{"formula": "Li4Co3OF8", "sg": "Cm", "case": "Fe substituting for Co (site 2 of 3), 1 in 9", "xc": "DFT-PBEsol", "net spin moment of the cell [μB]": 28, "largest spin moment on one atom [μB]": 3.474}